We ran r2SCAN meta-GGA on AlGaAg₂La (P4/nmm, No. 129) and found that its interband ε2 (0.5 eV) is 73, its interband ε2 (0.75 eV) is 44, its interband ε2 (1 eV) is 28, its interband ε2 (1.25 eV) is 23, its interband ε2 (1.5 eV) is 20 and its interband ε2 (2 eV) is 13.

When Au₄Pd₃Ca₂ (Fmmm, No. 69) is calculated with r2SCAN meta-GGA, the interband ε2 (0.5 eV) is 23, the interband ε2 (0.75 eV) is 36, the interband ε2 (1 eV) is 46, the interband ε2 (1.25 eV) is 34, the interband ε2 (1.5 eV) is 29 and the interband ε2 (2 eV) is 18.